Computed values

Q: What does PBEsol give for GaAg2Au2 (space group No. 15)?
A: The D(E) averaged from about 0.2 eV below to about 0.2 eV above EF is 0.320 states/eV per atom.

Q: What does MVS give for Al3Ni2Ru (space group No. 123)?
A: The D(E) averaged from about 0.2 eV below to about 0.2 eV above EF is 0.370 states/eV per atom.

Q: What does r²SCAN-L give for CuLu2O4 (space group No. 139)?
A: The D(E) averaged from about 0.2 eV below to about 0.2 eV above EF is 0.098 states/eV per atom.

Q: What does MS1 give for Ir2AlB (space group Cmcm) (on the lattice of Ir2GaB)?
A: The D(E) averaged from about 0.2 eV below to about 0.2 eV above EF is 0.256 states/eV per atom.

Task: estimate the r2SCAN result for CaYLi2Sn2 (space group P-3m1).
Answer: D(E) averaged from about 0.2 eV below to about 0.2 eV above EF 0.419 states/eV per atom

Task: estimate the PBEsol+SOC result for Zn2RhY3 (space group No. 123) (remark: doubtful).
Answer: D(E) averaged from about 0.2 eV below to about 0.2 eV above EF 0.790 states/eV per atom

Task: estimate the PBEsol result for Ru2Ge (space group No. 194).
Answer: D(E) averaged from about 0.2 eV below to about 0.2 eV above EF 1.334 states/eV per atom, spin polarization near EF -34.65 % and max. atomic spin moment ms 0.577 Bohr magnetons

Task: estimate the r²SCAN+D4 result for AlBa2O4 (space group No. 139) (fixed Ba2InO4 cell).
Answer: D(E) averaged from about 0.2 eV below to about 0.2 eV above EF 0.931 states/eV per atom

Task: estimate the r2SCAN result for Ru2AgCu4 (space group R3m) (+2.25% biaxial strain in the (0001) plane, other dimensions held).
Answer: D(E) averaged from about 0.2 eV below to about 0.2 eV above EF 0.842 states/eV per atom, E_strain 18.04 meV/atom and average in-plane normal stress (+ tensile, − compressive) 9.405 GPa

Q: What does PBEsol give for NiCo5Fe2 (space group No. 139)?
A: The D(E) averaged from about 0.2 eV below to about 0.2 eV above EF is 1.028 states/eV per atom, the spin polarization near EF is -55.71 %, the max. atomic spin moment ms is 2.538 Bohr magnetons, the MAE per atom (> 0 for easy axis) is -0.008 meV/atom, the E_MCA/V (easy axis positive) is -0.123 MJ/m³ and the M_orb for the most magnetic atomic species is 0.047 Bohr magnetons.

Q: What does r2SCAN give for CoTaScSi2 (space group No. 12) (fixed ScZrCoSi2 cell)?
A: The D(E) averaged from about 0.2 eV below to about 0.2 eV above EF is 0.637 states/eV per atom.

Q: What does r2SCAN give for Bi2InZn2 (space group No. 139)?
A: The D(E) averaged from about 0.2 eV below to about 0.2 eV above EF is 0.318 states/eV per atom.

Q: What does HSE06 give for ordered PbCdS1.5Se0.5 (space group No. 123)?
A: The D(E) averaged from about 0.2 eV below to about 0.2 eV above EF is 0.064 states/eV per atom.

Task: estimate the PBEsol result for CuNi3 (space group No. 139).
Answer: D(E) averaged from about 0.2 eV below to about 0.2 eV above EF 1.260 states/eV per atom, spin polarization near EF -64.75 % and max. atomic spin moment ms 0.521 Bohr magnetons

Q: What does PBEsol give for CrMg3 (space group I4/mmm)?
A: The D(E) averaged from about 0.2 eV below to about 0.2 eV above EF is 0.546 states/eV per atom, the spin polarization near EF is -7.69 % and the max. atomic spin moment ms is 3.855 Bohr magnetons.

Task: estimate the WC result for SnHf3C4 (space group No. 6) (fixed Ge3SnC4 cell).
Answer: D(E) averaged from about 0.2 eV below to about 0.2 eV above EF 0.529 states/eV per atom

Q: What does PBEsol give for Zn4Au4Ge (space group No. 139) (fixed Au4Ag4Ge cell)?
A: The D(E) averaged from about 0.2 eV below to about 0.2 eV above EF is 0.286 states/eV per atom, the elastic modulus C11 is 70.77 GPa, the elastic modulus C12 is 108.1 GPa, the elastic modulus C13 is 77.13 GPa, the elastic modulus C33 is 98.03 GPa and the elastic modulus C44 is 0.44 GPa.

Task: estimate the r2SCAN result for Co2FeGe (space group No. 123) ((001)-plane biaxial strain: -0.8%).
Answer: D(E) averaged from about 0.2 eV below to about 0.2 eV above EF 0.302 states/eV per atom, ⟨vF⟩ 5.432 10⁵ m/s, spin polarization near EF 12.54 % and max. atomic spin moment ms 3.013 Bohr magnetons

Q: What does LDA give for Hf3SSe3Te2 (space group No. 8) (ε = -2.25% along [010], all other strain components zero)?
A: The D(E) averaged from about 0.2 eV below to about 0.2 eV above EF is 0.141 states/eV per atom.

Task: estimate the r²SCAN+rVV10 result for Ti2Al7 (space group Fmmm).
Answer: D(E) averaged from about 0.2 eV below to about 0.2 eV above EF 0.487 states/eV per atom

Q: What does GFN1-xTB (tight binding) give for SnSi4C3Ge2 (space group No. 44) ((100)-plane biaxial strain: -0.5%)?
A: The D(E) averaged from about 0.2 eV below to about 0.2 eV above EF is 0.154 states/eV per atom, the E_strain is 0.339 meV/atom and the average in-plane normal stress (+ tensile, − compressive) is -0.731 GPa.

Task: estimate the vdW-DF3-opt1 result for Nb3TiB4 (space group No. 25).
Answer: D(E) averaged from about 0.2 eV below to about 0.2 eV above EF 0.283 states/eV per atom

Q: What does HSE06 give for PbSnMo6 (space group No. 200)?
A: The D(E) averaged from about 0.2 eV below to about 0.2 eV above EF is 0.419 states/eV per atom.

Task: estimate the r2SCAN result for Cu3Co2Zr3 (space group No. 189) (uniaxial [0001] strain of -2.25%).
Answer: D(E) averaged from about 0.2 eV below to about 0.2 eV above EF 0.783 states/eV per atom, E_strain 2.228 meV/atom and uniaxial stress σ (positive in tension) -2.467 GPa